{"formula": "amorphous SiO2 surface with 4.1 OH groups per nm²", "case": "band of the rock of CH3 bonded to Si (the highest in wavenumber of 3 such; 2 modes per cell) at the reacting site after the step O-H* + SiMe3(NEt2) → O-SiMe2(NEt2)* + CH4, 1.5 nm² supercell", "xc": "DFT-PBEsol", "remark": "not checked against measurements; one small patch, and a learned potential made the glass; the product may have lower forms", "infrared intensity (per cell, field normal to the surface) [km/mol]": 27}